First-principles data

compound & system & functional & shortest distance from the molecule's C to the surface's Mo [Å] & percentage elongation of the most stretched C-H bond of the adsorbate [%] \\
\hline
pristine Mo(110) & triethylaluminium adsorbed, lateral cell area: 1.12 nm² & r2SCAN+rVV10 & 2.57 & 4 \\